* amorphous oxide with a metal composition of In:Ga:Zn = 1:3:6, Zn atom (neighbours O at 1.86, 1.89 and 1.93 Å; nearest metal Ga at 2.98 Å; 3.65 Å from the defect) at interstitial H (charge +1; as a hydroxyl; nearest metals Zn at 2.2 Å, Zn at 2.4 Å, Ga at 2.4 Å, In at 2.7 Å and Zn at 2.8 Å): LAK on r2SCAN geometries (remark: such values missed their lab check; a learned potential made the glass) ⁶⁷Zn quadrupolar coupling constant C_Q 53.4 MHz, asymmetry parameter of the nuclear quadrupole interaction 0.26
* amorphous oxide with a metal composition of In:Ga:Zn = 3:1:1, Zn atom (bonded to 5 O; 2.41 Å from the defect) at interstitial H (charge +1; as a hydroxyl; nearest metals Ga at 2.4 Å, Zn at 2.4 Å, Zn at 2.7 Å, In at 3.0 Å and In at 3.2 Å): DFT-r2SCAN (remark: such values missed their lab check; a learned potential made the glass) ⁶⁷Zn quadrupolar coupling constant C_Q 10.5 MHz, asymmetry parameter of the nuclear quadrupole interaction 0.20
* amorphous oxide with a metal composition of In:Ga:Zn = 10:1:1, Zn atom (bonded to 4 O; to 5 O without the defect; 2.91 Å from the defect) at an O vacancy holding two H (charge 0; as two H on metals; the missing O was bonded to 2 In and 1 Ga; nearest metals In at 1.8 Å, In at 2.1 Å, Ga at 2.9 Å, In at 3.2 Å and In at 3.5 Å): LAK on r2SCAN geometries (remark: such values missed their lab check; a learned potential made the glass) ⁶⁷Zn quadrupolar coupling constant C_Q 37.8 MHz
* non-crystalline In-Zn oxide of metal composition In:Zn = 1:5, Zn atom (bonded to 3 O; to 4 O without the defect; 1.78 Å from the defect) at an O vacancy (charge 0; the missing O was bonded to 4 Zn; nearest metals Zn at 1.6 Å, Zn at 1.8 Å, Zn at 1.8 Å, Zn at 2.2 Å and Zn at 2.7 Å): LAK on r2SCAN geometries (remark: such values missed their lab check; a learned potential made the glass; it may ionize in a larger cell) ⁶⁷Zn quadrupolar coupling constant C_Q 12.9 MHz
* non-crystalline In-Zn oxide of metal composition In:Zn = 1:3, Zn atom (bonded to 4 O; 2.71 Å from the defect) at interstitial H (charge -1; as H on metal; nearest metals Zn at 1.5 Å, Zn at 1.8 Å, Zn at 2.1 Å, Zn at 2.7 Å and Zn at 3.1 Å): LAK on r2SCAN geometries (remark: such values missed their lab check; a learned potential made the glass; usually not the lowest form at this charge) ⁶⁷Zn quadrupolar coupling constant C_Q -15.3 MHz
* amorphous InGaZnO4 quenched at 3 K/ps, Zn atom (bonded to 5 O; 2.57 Å from the defect) at interstitial H (charge -1; as a hydroxyl; nearest metals Ga at 2.3 Å, Zn at 2.4 Å, Zn at 2.5 Å, Zn at 2.6 Å and In at 2.6 Å): LAK on r2SCAN geometries (remark: such values missed their lab check; a learned potential made the glass; it may ionize in a larger cell; metals trap two of the electrons, and in HSE06 such forms are almost never as stable as charge +1) ⁶⁷Zn quadrupolar coupling constant C_Q -9.6 MHz
* non-crystalline Ga-Zn oxide of metal composition Ga:Zn = 1:2, Zn atom (bonded to 5 O; 3.97 Å from the defect) at an O vacancy holding two H (charge +2; as one H on metal and a hydroxyl; the missing O was bonded to 1 Ga and 3 Zn; nearest metals Ga at 1.7 Å, Zn at 2.1 Å, Zn at 2.3 Å, Zn at 2.9 Å and Ga at 3.4 Å): HSE06 on r2SCAN geometries (remark: such values missed their lab check; a learned potential made the glass) ⁶⁷Zn quadrupolar coupling constant C_Q -17.8 MHz
* amorphous oxide with a metal composition of In:Ga:Zn = 1:4:1, Zn atom (bonded to 4 O; 3.39 Å from the defect) at interstitial H (charge -1; as H on metal; nearest metals In at 1.8 Å, Ga at 2.2 Å, Ga at 2.5 Å, Ga at 2.7 Å and In at 2.8 Å): HSE06 on r2SCAN geometries (remark: such values missed their lab check; a learned potential made the glass; usually not the lowest form at this charge; includes a lasting rearrangement of the glass) ⁶⁷Zn quadrupolar coupling constant C_Q 34.8 MHz
* amorphous Ga-Zn oxide (Ga:Zn = 2:1), Zn atom (bonded to 4 O at 1.94 to 2.27 Å), defect-free, quenched sample 5: LAK on r2SCAN geometries (remark: such values missed their lab check; a learned potential made the glass; the sign means little, as η is near 1) ⁶⁷Zn quadrupolar coupling constant C_Q 22.4 MHz
* non-crystalline Ga-Zn oxide of metal composition Ga:Zn = 1:5, Zn atom (bonded to 4 O at 1.86 to 2.21 Å), melt-quench model no. 4, without defects: LAK on r2SCAN geometries (remark: such values missed their lab check; a learned potential made the glass) ⁶⁷Zn quadrupolar coupling constant C_Q 49.9 MHz
* amorphous In-Ga-Zn oxide (In:Ga:Zn = 5:1:6), Zn atom (neighbours O at 1.97, 1.98 and 1.98 Å; H at 1.59 Å; nearest metal Zn at 2.84 Å; 1.59 Å from the defect) at an O vacancy with one H 2.5 Å away (charge -1; as H on metal; the missing O was bonded to 2 In and 2 Zn; the metals nearest to the vacant site are In at 1.6 Å, In at 1.9 Å, In at 2.5 Å, Zn at 2.5 Å and Zn at 2.8 Å): DFT-r2SCAN (remark: such values missed their lab check; a learned potential made the glass; it may ionize in a larger cell; metals trap two of the electrons, and in HSE06 such forms are almost never as stable as charge +1; includes a lasting rearrangement of the glass) ⁶⁷Zn quadrupolar coupling constant C_Q 12.0 MHz, asymmetry parameter of the nuclear quadrupole interaction 0.09
* non-crystalline In-Zn oxide of metal composition In:Zn = 1:2, Zn atom (with a share of the trapped electrons; neighbours O at 1.98, 2.01 and 2.04 Å; nearest metal In at 2.56 Å; 1.89 Å from the defect) at an O vacancy holding one H (charge -1; as H on metal; the missing O was bonded to 2 In and 2 Zn; nearest metals Zn at 1.9 Å, In at 1.9 Å, Zn at 2.4 Å, In at 2.6 Å and Zn at 3.0 Å): HSE06 on r2SCAN geometries (remark: such values missed their lab check; a learned potential made the glass; it may ionize in a larger cell; metals trap two of the electrons, and in HSE06 such forms are almost never as stable as charge +1) ⁶⁷Zn quadrupolar coupling constant C_Q 14.4 MHz, asymmetry parameter of the nuclear quadrupole interaction 0.39